Simulation summary

AgCuO2 (P2_1/c, no. 14) by r2SCAN -> lattice constant a 5.832 Å, lattice constant b 3.278 Å, lattice constant c 5.100 Å, density 7.298 g/cm³, mean distance to the nearest neighbour 1.926 Å, β of the conventional cell 108.3 °
Pb6S5Se (P-3m1, no. 164), Te_{S} center (site 2 of 3), 1 in 15 by r²SCAN+rVV10 -> theoretical widest gap near the Fermi level 0.596 eV, theoretical gap between filled and empty levels 0.596 eV
CoAg3Ti2Al2 (C222, no. 21) by PBEsol -> density of states within about 0.4 eV of the Fermi level 0.674 states/eV per atom
TaW3S2Se6 (Pm, no. 6), Sb_{Se} center (site 5 of 6), 1 in 12 by PET-OMat-S (machine-learned potential) (remark: doubtful: it includes the strain energy of another functional's geometry) -> substitution energy 1.5 eV
Pd7ZnAs2Te2 (I4/mmm), neutral Pd vacancy (6-fold site), 24-atom cell, from the pure elements by r²SCAN+rVV10 (remark: doubtful) -> defect formation energy 1.9 eV
La2Pd6BSn (C2/m), neutral Pd vacancy, 30-atom cell by PBEsol -> density of states within about 0.4 eV of the Fermi level 0.486 states/eV per atom
Co2Pt, (001) film, about 11 Å thick, with Ni for the outermost Co by PBEsol -> mean distance to the nearest neighbour 2.494 Å, height between the outermost atoms 9.005 Å, distance from a replaced site to the nearest atom of the rest of the film 2.451 Å
YNi4Sb2 (P4_2/mnm, no. 136), Sb_{Y}^{0} center, 28-atom cell, from the pure elements by r2SCAN -> defect formation energy 4.5 eV
SrAuP (P6_3/mmc, no. 194), (11-20) face, 6.5 Å film by mTASK -> electron affinity 2.6 eV
HfNb2TiO8 (Pm, no. 6), Vac_{Nb}^{0} center (site 2 of 2), 24-atom cell, from the pure elements by HSE06 (remark: doubtful: it includes the strain energy of another functional's geometry) -> defect formation energy 5.3 eV
Co6Pd (R-3m, no. 166), (11-20) face, 3.8 Å film by r2SCAN -> surface energy 2.3 J/m²
Bi2Sb2TeSe5, sheet by r²SCAN+D3(BJ) (remark: doubtful: it includes the strain energy of another functional's geometry) -> energy of mixing from BiSbTe3 and BiSbSe3 as such sheets 23.71 meV/atom
Mn3Ga2Al (Cmmm), neutral Mn vacancy (next to 2 Al, 6 Ga and 4 Mn), 36-atom cell by PBEsol -> density of states within about 0.4 eV of the Fermi level 0.569 states/eV per atom, spin polarisation near the Fermi level -31.58 %, net spin moment of the cell 40.02 μB, largest spin moment on one atom 2.546 μB
VPd2NiGe2 (P-4m2, no. 115), (001) face, 13.3 Å film by r2SCAN -> net moment 0.4 μB per atom
Zr8Cu2FeNi (P422) by MACE-MPA-0 (machine-learned potential) -> volume 19 Å³ per atom
Hg5ZnS6 (P3m1, no. 156) by r²SCANh+SOC -> theoretical widest gap near the Fermi level 0.549 eV, theoretical gap between filled and empty levels 0.549 eV